DFT results

| crystal | space group | system | functional | remark | result |
|---|---|---|---|---|---|
| Si2CN4 | Aea2 | substitutional Ta on the C site (TaC) | r2SCAN with HSE06 band edges | this method missed its lab check | most positive thermodynamically stable charge state 2 e |
| sphalerite-type CdTe | - | substitutional Er on the Cd site (ErCd) | HSE06 | this method missed its lab check | most positive thermodynamically stable charge state 1 e; lowest thermodynamically stable charge state 0.00 e |
| Ga7AlAs8 | F-43m | substitutional Fe on the Ga site (FeGa), ordered alloy, 24g site, CN = 4 (As), mean bond 2.46 Å | HSE06 | this method missed its lab check | most positive thermodynamically stable charge state 0.00 e; lowest thermodynamically stable charge state -1 e |
| paraguanajuatite (Bi2Se3) | - | substitutional C on the Bi site (CBi) | DD-RSH-CAM | this method missed its lab check | most positive thermodynamically stable charge state 1 e; lowest thermodynamically stable charge state 0.00 e |
| InAl3P4 | P-43m | substitutional Sr on the Al site (SrAl), alloy with ordered site occupancies | HSE06 | a charge may not be stable; not checked against measurements | most positive thermodynamically stable charge state 1 e |
| Mg3CdTe4 | P-43m | substitutional Y on the Cd site (YCd), alloy with ordered site occupancies | DD-RSH-CAM | a lower state may be missing; a further charge may be stable; this method missed its lab check | most positive thermodynamically stable charge state 1 e; lowest thermodynamically stable charge state -1 e |
| MgZn7Se8 | F-43m | substitutional Re on the Zn site (ReZn), atomically ordered alloy, substitution at the 4b Wyckoff site, 4 neighbouring Se atoms, average site–Se distance 2.47 Å | DD-RSH-CAM | a charge may not be stable | most positive thermodynamically stable charge state 3 e |
| MgZnSe2 | P-4m2 | Al interstitial (Al_i), alloy with ordered site occupancies | r2SCAN+rVV10 with HSE06 band edges | a lower state may be missing | most positive thermodynamically stable charge state 3 e; lowest thermodynamically stable charge state -1 e |
| zinc-blende BP | - | Au interstitial (Au_i) | DD-RSH-CAM | a lower state may be missing; this method missed its lab check | most positive thermodynamically stable charge state 1 e; lowest thermodynamically stable charge state -1 e |
| tetragonal PbTiO3 | P4mm | Au on Pb's site | r2SCAN with HSE06 band edges | this method missed its lab check | most positive thermodynamically stable charge state 1 e; lowest thermodynamically stable charge state -1 e |
| HfZrO4 | Cmmm | substitutional Sr on the Zr site (SrZr) | DD-RSH-CAM | - | most positive thermodynamically stable charge state 2 e; lowest thermodynamically stable charge state -2 e |
| rhombohedral Sb2Te3 | R-3m | Ag interstitial (Ag_i) | r2SCAN+rVV10 with HSE06 band edges | a lower state may be missing; this method missed its lab check | most positive thermodynamically stable charge state 1 e; lowest thermodynamically stable charge state 0.00 e |